DFT results

Task: estimate the r2SCAN on HSE06 geometries result for N on O's site next to Ta on Hf's site in monoclinic HfO2 [P21/c] (charge -1, spin 1/2, on the O site with 4 Hf at a mean 2.20 Å, about C1 symmetry, nucleus: Hf with 7 O at 2.05 to 2.24 Å, 3.44 Å from the atom with the most spin).
Answer: atomic spin population (Voronoi partitioning) 0.012 electrons

Task: estimate the optB86b-vdW result for a vertical heterostructure of bottom MoS2 (AbA), middle WS2 (BaB) and top WS2 (AcA) monolayers (anion positions in capital letters, lowest plane first, strained to remove the lattice mismatch) (remark: not checked against measurements; this method probably binds layers somewhat too strongly).
Answer: interlayer binding energy E_b per interface 25.11 meV/Å²

Task: estimate the TASK result for O vacancy near the amorphous La2O3/amorphous SiO2 interface (at a depth of 1.8 Å in amorphous La2O3 from interface 1, 4-fold coordinated by La) (remark: one site in one model; a metastable level in HSE06; the glass itself may hold the carrier; the defect moves or rebonds away from this site; a nearby site is lower; a lower state of another sort isn't counted; not converged with the cell's size; a lower structure may be missing; the same calculation in HSE06 missed its lab check).
Answer: defect level (+2/+1) above E_V of a-La2O3 4.38 eV

Task: estimate the PBEsol result for the band of the antisymmetric Si-O stretch of O bonded to Ga and Si (one mode per cell) at the reacting site after the step O-H* + O-Si(SiCl3)Cl2* → (O)2Si(SiCl3)Cl* + HCl (earlier: Si2Cl6 binds at O-H and loses Cl as HCl; SiCl3 = trichlorosilyl) on InGaZnO4 (amorphous, surface OH: 6.9 nm⁻²) (cell covering 1.2 square nanometres) (remark: not checked against measurements; one small patch, and a learned potential made the glass; another conformer than in r2SCAN+rVV10; a dipole slope is far from the other methods'; the product may have lower forms).
Answer: infrared intensity I_⊥ (per cell, field perpendicular to the surface plane) 6.1 km/mol

Q: What does collision-limit rate theory on r2SCAN-D4//ωB97X-D3(BJ) give for CuI + H2O2 → Cu(OOH) + HI (gas-phase protonolysis) (remark: the same calculation in ωB97M-V missed its lab check on rates; no saddle was found, and the real rate may be far lower)?
A: The log10 of an upper limit on the rate constant (cm³ molecule⁻¹ s⁻¹) at 100 °C in the high-pressure limit is -28.5, the log10 of an upper limit on the rate constant (cm³ molecule⁻¹ s⁻¹) at 200 °C in the high-pressure limit is -24.3, the log10 of an upper limit on the rate constant (cm³ molecule⁻¹ s⁻¹) at 300 °C in the high-pressure limit is -21.6 and the log10 of an upper limit on the rate constant (cm³ molecule⁻¹ s⁻¹) at 400 °C in the high-pressure limit is -19.7.

Task: estimate the TASK on r2SCAN geometries result for Zn2SnO4 (P4122) with a 3.12% Mo fraction on the Zn sublattice (7.7×10²⁰ cm⁻³) (neutral dopants periodically arranged on sites with 6-fold oxygen coordination, undoped lattice constants from r2SCAN, SOC omitted) (remark: the same calculation in HSE06 missed its lab check).
Answer: calculated doped-minus-undoped band gap difference using the host-like band edges -0.002 eV

Q: What does ωB97M-V//r2SCAN+rVV10 give for the etch reaction ZrF4(s) + 3 Hdmae(g) → ZrF(dmae)3(g) + 3 HF(g) (dmae = 2-dimethylaminoethoxide) of ZrF4 (bulk) [C2/c] (remark: only r2SCAN+rVV10 has a lab check's verdict)?
A: The overall reaction energy, normalised to the number of atoms removed is 2.54 eV.

Q: What does RPBE on rescaled r2SCAN geometries give for an additional Cl atom in a-TaC (averaged over structural models, half occupation of the deepest site at equilibrium with ideal-gas Cl2) (remark: not checked against measurements; the glass itself settled at a site, which makes this unsure; a cell of the glass isn't fully settled; a most stable site has a host atom moved to another place, and a lower one may have been missed; a site's energy may be too low, if the glass itself settled; a learned potential made the glass)?
A: The lg(p_gas/bar) at 25 °C is 6.3, the lg(p_gas/bar) at 100 °C is 6.9 and the lg(p_gas/bar) at 400 °C is 7.8.

Q: What does HISS give for indium on the hafnium site near the interface of a-HfO2 on a-InGa3Zn2O8 (at a depth of 1.4 Å in amorphous HfO2 from interface 2, 6-fold coordinated by O) (remark: one site in one model; a metastable level in HSE06; involves a charge at which the stack's own anions bond to each other; not converged with the cell's size; the same calculation in HSE06 missed its lab check)?
A: The defect level (+1/0) above E_V of a-InGa3Zn2O8 is 2.04 eV.

Q: What does r2SCAN+rVV10 give for hexafluoroacetylacetone (enol) adsorbed on hydroxylated bixbyite In2O3(111), with 3.4 bridging OH per nm² (coverage 0.56 per nm², intact) (remark: at best metastable, as a reacted form is lower in r2SCAN+rVV10)?
A: The surface distortion energy is 1.12 eV, the deformation energy of the adsorbate is 1.99 eV, the E_int between the deformed adsorbate and surface is -4.75 eV and the change in nonlocal dispersion energy on adsorption is -0.74 eV.

Q: What does r2SCAN+rVV10 give for the band of the umbrella of CH3 bonded to Si (3 modes per cell) at the reacting site before the step O-SiMe3* + SiH2Cl2 → O-SiH2Cl* + SiMe3Cl (earlier: SiMe3(NMe2) binds at O-H and loses NMe2 as HNMe2) on α-cristobalite SiO2(101) with 4.9 single silanols per nm² (1.6 nm² cell) (remark: such values missed their lab check in r2SCAN+rVV10)?
A: The intensity-weighted band center in the harmonic approximation is 1272 cm⁻¹ and the harmonic freq. (deuterated, H → D) is 1013 cm⁻¹.

Task: estimate the r2SCAN+rVV10 on rev-vdW-DF2 geometries result for an ordered monolayer of the sulfonic acid C4H10O3S (R-SO3H → RSO3* + H*, R = butyl, H* on a surface anion) on bare α-Al2O3(1-102) (4.11 molecules per nm², 1 per cell) (remark: this kind of calculation missed its lab check; such changes were mostly too negative).
Answer: coating-induced work function change Δφ from the vacuum level shift under flat-band conditions -1.11 eV

Task: estimate the DD-PBE0 on HSE06 geometries result for Co on Si's site in zinc-blende SiGe [F-43m] (an ordered alloy, charge -1, spin 1, about Cs symmetry, nucleus: Si with 4 Ge at 2.41 to 2.42 Å, 3.9 Å from the atom with the most spin, mean of 2 alike) (remark: rough, as it's sensitive to the k-mesh; the isotropic part lacks core polarization).
Answer: isotropic hyperfine interaction with the ²⁹Si nucleus -3.51 MHz and ²⁹Si anisotropic hyperfine parameter b (with A∥ = a + 2b) 0.52 MHz

Q: What does r2SCAN+rVV10 give for polar orthorhombic (Pca21) HfO2 with Nd on 6.25% of the cation sites and compensating vacancies on 1.56% of the O sites ((001) film at -2% biaxial strain, one quasi-random Hf30Nd2O63 cell, uniform polarization reversal with the polar and spacer layers swapping roles) (remark: not checked against measurements)?
A: The activation barrier for ferroelectric switching is 76.5 meV per formula unit, the energy of the polarization-reversed state with respect to the starting state, for a fixed dopant arrangement is 33.4 meV per formula unit and the spontaneous polarization P_s (half the switched charge along c) is 55.3 μC/cm2.

Q: What does RPBE on rescaled r2SCAN geometries give for interstitial Cl in W2C [P-31m] (most stable site, Cl next to 8 C and 6 W, Cl taken from HCl with release of H2) (remark: not checked against measurements)?
A: The solution energy E_sol excluding zero-point energy is 6.70 eV and the ZPE-corrected solution energy (ZPE from r2SCAN) is 6.70 eV.

Q: What does PBEsol on HSE06 geometries give for K on Ga's site in beta-Ga2O3 [C2/m] (charge -1, spin 1/2, on the Ga site with 6 O at a mean 2.00 Å, about C1 symmetry, nucleus: O with 3 Ga at 1.85 to 1.97 Å, 2.5 Å from the atom with the most spin) (remark: this charge is never the stable one)?
A: The a_iso(¹⁷O) is -25.5 MHz, the A_dip(¹⁷O) (A∥ = A_iso + 2A_dip) is -28.0 MHz, the quadrupolar coupling constant χ of oxygen-17 is 2.56 MHz and the atomic spin population (Voronoi partitioning) is 0.178 electrons.

Task: estimate the r2SCAN on r2SCAN+rVV10 geometries result for an F atom (in F3S, which has no bond to the surface; bonded to S; F-S 1.57 Å; one of 2 alike) of reacted SF6 (split into F3S (with no bond to the surface), F (on In), F (on As) and F (on Ga)) on bare In0.5Ga0.5As (110) substrate (adsorbed at an areal density of 0.69/nm²) (remark: the alloy is an ordered stand-in; other products may be lower; less sure, as electrons probably drifted into a level that the hole pulls down; a charge-transfer final state, so the main line may lie higher).
Answer: q_Bader(F) with the core hole (hole charge included) 0.04 e and change in adsorbate Bader electron population from the ground state to the core-hole state (overestimates electron transfer) 0.41

Task: estimate the r2SCAN+rVV10 result for a ferroelectric o-phase (Pca21) ZrO2 (001) layer between two grounded W (110) contacts (8 cation planes thick, bcc W strained to fit the film, abrupt single-domain model, polarization counted from cubic fluorite, with 1/2 O removed and 1/2 N added for each outermost cation at its top interface, polarized away from the top interface) (remark: not checked against measurements).
Answer: P_z(film center)/P_z(bulk) 108 %

Q: What does RPBE//rev-vdW-DF2 give for the transfer of one hydrogen atom from SiH3CH3* to the surface, leaving SiH2CH3*, on NiSi(111) (Ni/Si-terminated, 1.7 preadsorbed CH2CHCH2/nm²) (1.16 nm² of surface per periodic cell) (remark: the reactant is unbound in this method, so this means little)?
A: The activation barrier relative to the adsorbed reactant is 0.22 eV.

Task: estimate the RPBE//rev-vdW-DF2 result for atomic H adsorbed on Al-terminated γ-TiAl(110) precovered with 4.4 N(CH3)2 per nm² (1.37 nm² cell) (remark: the same calculation in rev-vdW-DF2 missed its lab check on clean surfaces).
Answer: formation energy w.r.t. H2 gas -0.60 eV and ΔΔE_ads vs. clean surface (positive = weaker binding) -0.20 eV

Q: What does ωB97X-D3(BJ) (ωB97X-V for some structures) give for the gas-phase ligand-exchange reaction WH(O)F3 + SiH4 → WH2(O)F2 + SiH3F?
A: The activation entropy at 298 K and 1 bar relative to the separated reactants on the singlet surface is -146.5 J/(mol K) and the ZPE contribution to ΔH‡ relative to the separated reactants on the singlet surface is 8.9 kJ mol⁻¹.

Q: What does RPBE give for Ag [Fm-3m] (pure shear stress on the (110) plane in the [001] direction) (remark: the same calculation in r2SCAN missed its lab check; in r2SCAN an instability sets in before the peak)?
A: The theoretical strength in shear τ_th (first local maximum of the Cauchy stress) is 5.65 GPa.

Q: What does HSE06 give for C interstitial near the nitrided SiO2–4H-SiC(11-20) interface (0.9 Å into the 4H-SiC from interface 2, bonded to 1 O at charge +2, bonded to 1 N + 3 Si at charge -2) (remark: one site in one model; this method missed its lab check)?
A: The C-13 Fermi contact hyperfine constant A_iso of the most spin-polarized atom, charge state -1 is 132.6 MHz.

Task: estimate the HSE06 on r2SCAN geometries result for a Ga atom (neighbours O at 1.90, 1.94, 1.96 and 1.97 Å; nearest metal In at 2.94 Å; 1.96 Å from the defect) at an O vacancy with one H 2.8 Å away (charge 0; as H on metal; the missing O was bonded to 1 In, 1 Ga and 2 Zn; the metals nearest to the vacant site are Ga at 2.0 Å, In at 2.0 Å, Zn at 2.2 Å, Zn at 2.5 Å and In at 3.6 Å) in a-InGaZnO (In:Ga:Zn = 3:2:1) (remark: a learned potential made the glass; it may ionize in a larger cell; this form is never the stable one in HSE06).
Answer: s-channel spin population in the atom's projector augmented-wave sphere 0.040 electrons, l = 1 projected spin population in the atom's PAW augmentation sphere 0.039 electrons and atomic d spin population ρ_d within the PAW radius 0.013 electrons